compound  symmetry  system  method  remark  result
orthorhombic Ca2IrRhN2  Pmmm, no. 47  keeping the Sr2IrRhN2 lattice  rMS-RPBEl  -  near-Fermi-level density of states (DOS, window half-width ≈ 0.2 eV) 0.351 states/eV per atom
CaTiGa  P4/nmm  -  PBEsol  -  near-Fermi-level density of states (DOS, window half-width ≈ 0.2 eV) 0.793 states/eV per atom; Hill-averaged shear modulus GH 22.82 GPa; Hill Young's modulus EH 59.69 GPa; elastic stiffness c11 87.74 GPa; elastic stiffness c12 15.70 GPa; elastic stiffness c13 48.39 GPa
ZrTiSi  I4/mmm  -  WC  -  near-Fermi-level density of states (DOS, window half-width ≈ 0.2 eV) 0.936 states/eV per atom
trigonal Ni2AuSn2  P3m1, no. 156  at p = 3 GPa  PBEsol  -  near-Fermi-level density of states (DOS, window half-width ≈ 0.2 eV) 0.396 states/eV per atom
cubic RuPdAs  F-43m, no. 216  -  r2SCAN+rVV10  -  near-Fermi-level density of states (DOS, window half-width ≈ 0.2 eV) 0.439 states/eV per atom; average electron speed at the Fermi level 6.542 10⁵ m/s
TiCo2Ge  Fm-3m  on the lattice of TiCo2Si  PBEsol+SOC  -  near-Fermi-level density of states (DOS, window half-width ≈ 0.2 eV) 0.503 states/eV per atom; max. atomic spin moment ms 0.960 μB; magnitude of the largest atomic orbital magnetic moment 0.027 μB
Ti2AlN MAX phase  -  shear strain of +3.38% between the [0001] and [11-20] directions  SCAN+rVV10  -  near-Fermi-level density of states (DOS, window half-width ≈ 0.2 eV) 0.433 states/eV per atom; energy difference ΔE with respect to the unstrained lattice 5.853 meV/atom; σ_shear 4.736 GPa
C11b Zr2Pd  -  -  OFR2  -  near-Fermi-level density of states (DOS, window half-width ≈ 0.2 eV) 0.666 states/eV per atom; average electron speed at the Fermi level 4.323 10⁵ m/s
trigonal YAl2Ge2  P-3m1, no. 164  -  HSE06  -  near-Fermi-level density of states (DOS, window half-width ≈ 0.2 eV) 0.271 states/eV per atom
Hf4PdAg  Cmmm  -  r2SCAN+SOC  -  near-Fermi-level density of states (DOS, window half-width ≈ 0.2 eV) 0.512 states/eV per atom
monoclinic TaNbAsN  Pc, no. 7  -  r²SCAN  -  near-Fermi-level density of states (DOS, window half-width ≈ 0.2 eV) 0.188 states/eV per atom
CaC2-type YC2  -  -2% axial strain in the [110] direction  N12  -  near-Fermi-level density of states (DOS, window half-width ≈ 0.2 eV) 0.255 states/eV per atom; average electron speed at the Fermi level 9.222 10⁵ m/s; energy difference ΔE with respect to the unstrained lattice 4.158 meV/atom; uniaxial stress (tension positive) -4.645 GPa
tetragonal Au2InAl3  P-4m2, no. 115  -  r²SCAN  -  near-Fermi-level density of states (DOS, window half-width ≈ 0.2 eV) 0.279 states/eV per atom; Drude plasma energy ħω_p averaged over directions 7.451 eV; ωp (basal plane) 7.568 eV; ħω_p,c 7.211 eV; ρ0λ averaged over transport directions 11.01 10⁻¹⁶ Ω m²; basal-plane ρλ 10.79 10⁻¹⁶ Ω m²
La2AsSe  P4/mmm  -  AM05  -  near-Fermi-level density of states (DOS, window half-width ≈ 0.2 eV) 0.423 states/eV per atom; average electron speed at the Fermi level 6.143 10⁵ m/s
SrSb  P63/mmc  on the lattice of CaSb  HSE06  doubtful  near-Fermi-level density of states (DOS, window half-width ≈ 0.2 eV) 0.276 states/eV per atom; average electron speed at the Fermi level 7.705 10⁵ m/s
tetragonal YNi2GeAs  I4mm, no. 107  -  r²SCAN  -  near-Fermi-level density of states (DOS, window half-width ≈ 0.2 eV) 0.437 states/eV per atom
CsCl-type LuZn  -  -  WC  -  near-Fermi-level density of states (DOS, window half-width ≈ 0.2 eV) 0.880 states/eV per atom; average electron speed at the Fermi level 3.765 10⁵ m/s; Drude plasma energy ħω_p averaged over directions 4.774 eV; ρ0λ averaged over transport directions 10.06 10⁻¹⁶ Ω m²
Rb2HgF6  Fm-3m  -  r2SCAN+SOC  doubtful: a missing or small moment may come from starting with too little spin, or none  near-Fermi-level density of states (DOS, window half-width ≈ 0.2 eV) 0.993 states/eV per atom
tetragonal V2Si  I4/mcm, no. 140  -  optPBE-vdW  -  near-Fermi-level density of states (DOS, window half-width ≈ 0.2 eV) 1.139 states/eV per atom
hexagonal CuSnBi  P63mc, no. 186  -  HISS  -  near-Fermi-level density of states (DOS, window half-width ≈ 0.2 eV) 0.351 states/eV per atom
orthorhombic Ru4NiPdAl4  Amm2, no. 38  -1% axial strain in the [001] direction  r²SCAN  -  near-Fermi-level density of states (DOS, window half-width ≈ 0.2 eV) 0.995 states/eV per atom; energy difference ΔE with respect to the unstrained lattice 0.576 meV/atom; uniaxial stress (tension positive) -1.469 GPa
rhombohedral V2W3  R-3m, no. 166  -  LDA+SOC  -  near-Fermi-level density of states (DOS, window half-width ≈ 0.2 eV) 0.565 states/eV per atom
trigonal Hf3S2Se3Te  P3m1, no. 156  (0001)-plane biaxial strain: -1.6%  r2SCAN+D3(BJ)  -  near-Fermi-level density of states (DOS, window half-width ≈ 0.2 eV) 0.168 states/eV per atom; energy difference ΔE with respect to the unstrained lattice 5.952 meV/atom; mean in-plane normal stress in the tension-positive convention -2.257 GPa
tetragonal ZrV4Mo3  P4/mmm, no. 123  -  SCAN  -  near-Fermi-level density of states (DOS, window half-width ≈ 0.2 eV) 1.153 states/eV per atom
hexagonal LuAgSn  P63mc, no. 186  -  r²SCAN  -  near-Fermi-level density of states (DOS, window half-width ≈ 0.2 eV) 0.138 states/eV per atom; Drude plasma energy ħω_p averaged over directions 2.232 eV; ωp (basal plane) 2.518 eV; ρ0λ averaged over transport directions 61.81 10⁻¹⁶ Ω m²; basal-plane ρλ 49.89 10⁻¹⁶ Ω m²; out-of-plane (c-axis) ρλ product 118.4 10⁻¹⁶ Ω m²
trigonal InGa2AsSb2  P3m1, no. 156  (0001)-plane biaxial strain: -2.4%  PBEsol  -  near-Fermi-level density of states (DOS, window half-width ≈ 0.2 eV) 0.110 states/eV per atom; energy difference ΔE with respect to the unstrained lattice 11.17 meV/atom; mean in-plane normal stress in the tension-positive convention -2.593 GPa
RhPt5  C2/m  +1.2% uniaxial strain along [100]  r²SCAN  -  near-Fermi-level density of states (DOS, window half-width ≈ 0.2 eV) 1.792 states/eV per atom; energy difference ΔE with respect to the unstrained lattice 1.230 meV/atom; uniaxial stress (tension positive) 2.151 GPa
YLaPdCu  F-43m  on the lattice of YScPdCu  WC  -  near-Fermi-level density of states (DOS, window half-width ≈ 0.2 eV) 0.789 states/eV per atom; average electron speed at the Fermi level 4.104 10⁵ m/s
orthorhombic TiIrAuCu  Pmmm, no. 47  -  SOGGA11  -  near-Fermi-level density of states (DOS, window half-width ≈ 0.2 eV) 0.995 states/eV per atom; average electron speed at the Fermi level 2.391 10⁵ m/s
tetragonal YRh2PtB  P4/mmm, no. 123  keeping the LaRh2PtB lattice  r²SCAN  -  near-Fermi-level density of states (DOS, window half-width ≈ 0.2 eV) 0.063 states/eV per atom
CrB-type NbB  -  -  r²SCAN  -  near-Fermi-level density of states (DOS, window half-width ≈ 0.2 eV) 0.226 states/eV per atom; average electron speed at the Fermi level 6.194 10⁵ m/s
cubic YTiF6  Fm-3m, no. 225  -  r2SCAN+rVV10  doubtful: the run may have ended in a false, metastable or unconverged electronic or spin state  near-Fermi-level density of states (DOS, window half-width ≈ 0.2 eV) 0.923 states/eV per atom